Calculated properties

[r²SCAN+rVV10] 40TiO2·35HfO2·17.5Lu2O3·7.5Y2O3 glass (remark: a learned potential made the glass): mass per unit volume = 7.264 g/cm3, Young's modulus of elasticity = 128 GPa, avg. CN of cations = 6.13, mean nearest-neighbour bond distance = 2.124 Å, formation energy = -3.65 eV atom⁻¹
[HSE06] Ge18As27S55 glass (remark: a learned potential made the glass): calculated bandgap energy with band tails omitted = 2.67 eV